According to r²SCAN, an O atom (bonded to 3 Ga and 1 Zn; to 2 Ga and 1 Zn without the defect; 2.51 Å from the defect) at an O vacancy (charge +2; the missing O was bonded to 3 Ga; nearest metals Ga at 1.9 Å, Ga at 2.8 Å, Ga at 2.9 Å, Ga at 3.1 Å and Ga at 3.6 Å) in amorphous gallium-zinc oxide (5:1 Ga:Zn) (remark: such values missed their lab check; a learned potential made the glass; includes a lasting rearrangement of the glass) has a nuclear quadrupole coupling constant C_Q of ¹⁷O of 3.05 MHz and an EFG asymmetry parameter η of 0.77. At the r²SCAN level, Cr substituting for Al at the Σ3 (111)[1-10] symmetric tilt grain boundary in RuAl with the CsCl structure (solute coverage of one atom per 0.62 nm²) (remark: not checked against measurements) shows a solute binding energy at the most stable site relative to a substitutional site in bulk RuAl, negative if bound of 0.05 eV. At the rev-vdW-DF2 level, the reaction Al(CH3)* → Al* + CH3* on Al-terminated Al3Ti(110) precovered with 10.7 C per nm² (1.4 nm² cell) (remark: this method missed its lab check on clean surfaces' barriers; the surface itself rearranges; the layer has a lower arrangement that the search missed; the saddle has no imaginary mode on a rigid slab; may include a further rebuilding of the surface) shows a forward activation barrier from the adsorbed reactant of 0.66 eV. According to r²SCAN+rVV10 on rescaled rev-vdW-DF2 geometries, N out-diffusion at the Mo(111) surface (5 N adatoms per cell (9.7 nm⁻²), the most weakly bound one resurfacing from its preferred site at most 2.15 Å deep to its preferred surface site while the rest remain adsorbed) (remark: not checked against measurements; the layer reconstructs the surface, and other reconstructions may be lower; metastable, as a structure with one of the layer's atoms under the surface lies lower; a whole plane shifted sideways, so it may depend on the slab's size; the saddle leads to a state with another adatom moved) has an overall barrier height excluding zero-point energy of 1.28 eV. According to r²SCAN ΔSCF, Ni on Al's site in rhombohedral LaAlO3 (space group R-3c) (charge +1, atom: O with 1 Ni at 1.88 Å, 1 Al at 1.98 Å and 4 La at 2.50 to 2.90 Å, 1.9 Å from the defect) (remark: such values missed their lab check) has an initial-state contribution to the O 1s core-level shift relative to the perfect crystal of 0.88 eV. According to r²SCAN, an O atom (bonded to 1 In and 2 Zn; 2.78 Å from the defect) at an O vacancy (charge +2; the missing O was bonded to 2 Ga and 2 Zn; nearest metals Ga at 2.1 Å, Zn at 2.2 Å, Zn at 2.4 Å, Ga at 2.4 Å and Zn at 3.2 Å) in amorphous In-Ga-Zn-O (In:Ga:Zn = 2:1:3) (remark: not checked against measurements; a learned potential made the glass; without the cell's charged background, about 0.2 eV higher per unit of positive charge; with the core hole its sign may differ) has an initial-state contribution to the O 1s binding energy shift from the average over O atoms in the defect-free film of -0.42 eV and an initial-state ΔBE(O 1s) vs. the same atom without the defect of 0.26 eV. At the rev-vdW-DF2 level, a bilayer of H-MoSTe (Te-Mo-S from the bottom) on MoSe2 in AbA BcB stacking (site order bottom to top, uppercase = anion, coherently strained layers) (remark: not checked against measurements) shows an out-of-plane potential difference (top minus bottom, in vacuum) of -1342.1 mV, an interlayer shear mode (SM) frequency for rigid layers of 15.7 cm⁻¹ and a rigid-layer breathing mode frequency of 28.8 cm⁻¹. According to HSE06-D3(BJ)//r²SCAN+rVV10, the reaction Sc(OCH3)* + F* + CH3OH(g) → Sc(OCH3)2* + HF(g) at a top Sc atom (originally bonded to 6 F) on ScF3(100) (6-fold coordinated site) (cell area 1.62 nm²) (remark: not checked against measurements) has an energy change on ligand uptake of 0.47 eV. At the harmonic transition-state theory on optB88-vdW//rev-vdW-DF2 level, dissociation of adsorbed cyclo[C(CH3)(SiCl2)CHCHCHCH] into adsorbed MeCp and adsorbed SiCl2 on Si-terminated HfSi(210), with axes b < c < a (remark: the same calculation in rev-vdW-DF2 missed its lab check on barriers) shows a log10 of the forward rate constant in s⁻¹ at 200 °C of 10.9, a log10 of the forward rate constant in s⁻¹ at 300 °C of 11.6, a log10 of the forward rate constant in s⁻¹ at 400 °C of 12.0 and a log10(k_rev/s⁻¹) at 300 °C, per site at unit coverages of 4.9. At the r²SCAN on HSE06 geometries level, the Li_Mg–N_O pair in B1 MgO (charge +3, spin 1/2, about Cs symmetry, nucleus: O with 6 Mg at 2.09 to 2.15 Å, 2.56 Å from the atom with the most spin) (remark: in a test radical the isotropic part was over 25% off the all-electron value) shows an isotropic hyperfine interaction with the oxygen-17 nucleus of -3.76 MHz and a ¹⁷O dipolar hyperfine coupling T (A∥ = a_iso + 2T) of -5.28 MHz. According to LAK on r²SCAN geometries, an In atom (bonded to 6 O; 3.16 Å from the defect) at an O vacancy holding two H (charge 0; as two H on metals; the missing O was bonded to 2 In and 2 Ga; nearest metals Ga at 1.6 Å, Ga at 1.9 Å, In at 2.9 Å, In at 3.4 Å and In at 3.5 Å) in amorphous In-Ga-Zn-O (In:Ga:Zn = 3:2:1) (remark: such values missed their lab check, which had only other elements; a learned potential made the glass; includes a lasting rearrangement of the glass) has a ¹¹⁵In NQCC (C_Q) of -134 MHz. According to optB86b-vdW on r²SCAN geometries, the point defect Nb_Ti in TiTaN2 (space group No. 141) (ordered alloy) (remark: not checked against measurements) has a heat of solution of niobium (references: bulk Nb and bulk Ti) of 1.86 eV.